We ran DFT-r2SCAN on the (001) surface of rock-salt HfN in Fm-3m (6.8 Å film) and found that its N(E) within ~0.2 eV of E_F is 0.312 states/eV per atom.

When the (11-20) surface of GaAl2PAs2 in P3m1 (4.0 Å film) is calculated with HSE06@PBE, the ionisation energy is 6.0 eV.

When a neutral N-site vacancy (VN) (site 1 of 6) in Sc8InGaAl2N12 in P-1 (24-atom cell, from the pure elements) is calculated with DFT-PBE, the energy of formation is 2.2 eV.

When LiPSe2 in C2/m is calculated with DFT-r2SCAN, the mean atomic volume is 22 Å3/atom.

We ran DFT-PBEsol on a film, in (110) orientation, of WMo2 (about 9 Å thick, with Re for the outermost Mo) and found that its mean distance to the closest neighbouring atom is 2.616 Å, its thickness between the outermost atoms is 6.581 Å and its shortest interatomic distance between a substituted site and the remainder of the film is 2.600 Å.

When the (10-10) manganese bismuthide surface in P6_3/mmc (3.7 Å film) is calculated with DFT-r2SCAN, the total magnetic moment per atom is 1.8 μB/atom.

We ran PW91+SOC on the (1 1 0) MoPt2-type VPt2 surface in Immm (8.9 Å film) (remark: doubtful: it includes the strain energy of another functional's geometry) and found that its surface energy per unit area is 1.9 J/m².

When a two-dimensional structure of ordered Sb2Se1.5S1.5 is calculated with DFT-PBE, the mean distance to the closest neighbouring atom is 2.580 Å, the thickness between the outermost atoms is 5.545 Å, the lattice parameter along the a axis is 7.884 Å, the unit-cell parameter b is 10.99 Å, the average S nearest-neighbor distance is 2.530 Å and the average Se nearest-neighbor distance is 2.690 Å.

When a two-dimensional structure of CuSnO2 in P4mm (3 layers) is calculated with rev-vdW-DF2 (remark: doubtful), the cleavage energy is 0.3 J/m².

When the (0 1 0) Fe2CoPt surface in Immm (4.3 Å film) is calculated with DFT (LDA), the total magnetic moment per atom is 2.0 μB/atom.

When the (10-10) actinium mononitride surface in P6_3mc (11.0 Å film) is calculated with DFT-r2SCAN, the ionisation energy is 1.9 eV.

When ordered Zn0.75Hg0.25S in P-43m is calculated with DFT-PBE (remark: doubtful: it includes the strain energy of another functional's geometry), the mixing energy relative to ZnS and HgS in the F-43m structure is 20.93 meV per atom.